| formula | symmetry | theory | average Bader volume of Ba [Å^3] | average Bader volume of Rh [Å^3] | average Bader volume of Ag [Å^3] | average Bader volume of Au [Å^3] |
|---|---|---|---|---|---|---|
| Ba6RhAg2Au | P21/c | r2SCAN | 36.9 | 41.0 | 52.1 | 45.6 |